Calculated properties

1. an O vacancy with added H near the interface of amorphous Al2O3 on β-Ga2O3(-201), 0.7 Å into the amorphous Al2O3 from interface 2: HISS (remark: one site in one model; a lower structure may be missing; the passivant doesn't stay bonded at the defect; its depth differs with its charge; not checked against measurements) binding energy (positive if bound) relative to a free H atom (Fermi level at the VBM of β-Ga2O3) 7.15 eV, binding energy (positive if bound) relative to a free H atom (Fermi level at mid-gap of β-Ga2O3) 4.48 eV
2. Si vacancy with added H near the interface of nitrided SiO2 on 4H-SiC(11-20), interface 1, depth 2.2 Å on the 4H-SiC side: HISS (remark: one site in one model; the defect moves or rebonds away from this site; the passivant doesn't stay bonded at the defect; includes a wider rearrangement of the stack; its depth differs with its charge; not checked against measurements) E_bind of H (isolated-atom reference, positive = stable against loss of the atom), same charge +2 with and without the atom 2.50 eV
3. N_O with added H near the a-HfO2/a-In3GaZn2O8 interface, 0.5 Å into the a-In3GaZn2O8 from interface 1: HISS (remark: one site in one model; includes a wider rearrangement of the stack; its depth differs with its charge; the passivant doesn't stay bonded at the defect; a nearby site is lower; a lower state of another sort isn't counted; not checked against measurements) E_bind of H (isolated-atom reference, positive = stable against loss of the atom), same charge +4 with and without the atom 3.66 eV
4. N on O's site with added H near the interface of amorphous Al2O3 on amorphous InGaZnO4, 0.6 Å into the amorphous InGaZnO4 from interface 2: HISS (remark: one site in one model; the passivant doesn't stay bonded at the defect; not checked against measurements) E_bind of H (isolated-atom reference, positive = stable against loss of the atom), same charge +1 with and without the atom 3.42 eV
5. Si-site N complexed with H in the vicinity of the Si(001)–Si4O5N2 interface, at a depth of 7.3 Å in the Si from interface 1: r2SCAN meta-GGA (remark: one site in one model; not checked against measurements) E_bind of H (isolated-atom reference, positive = stable against loss of the atom), same charge +1 with and without the atom 2.50 eV
6. a regular Ge-Ge bond with added H near the interface of GeO2 on Ge(001), 1.1 Å into the Ge from interface 1: HSE06 hybrid DFT (remark: one site in one model; the passivant doesn't stay bonded at the defect; the defect moves or rebonds away from this site; includes a wider rearrangement of the stack; not checked against measurements) E_bind of H (isolated-atom reference, positive = stable against loss of the atom), same charge 0 with and without the atom 1.99 eV, binding energy Eb with respect to a free H atom (EF at Ge mid-gap, Eb > 0 if bound) 2.25 eV, H detachment energy to a free atom (electron chemical potential at the Ge conduction band bottom, positive if bound) 2.58 eV
7. Sn_Ga with added H near the a-HfO2/a-InGaZnO4 interface, 1.2 Å into the a-InGaZnO4 from interface 1: HISS (remark: one site in one model; includes a wider rearrangement of the stack; not checked against measurements) E_bind of H (isolated-atom reference, positive = stable against loss of the atom), same charge 0 with and without the atom 4.09 eV
8. C_O with added H near the a-SiO2/a-InGaZnO4 interface, 2.5 Å into the a-InGaZnO4 from interface 2: HSE06 hybrid DFT (remark: one site in one model; includes a wider rearrangement of the stack; an unsure charge correction; the passivant doesn't stay bonded at the defect; its depth differs with its charge; not checked against measurements) E_bind of H (isolated-atom reference, positive = stable against loss of the atom), same charge +5 with and without the atom 4.35 eV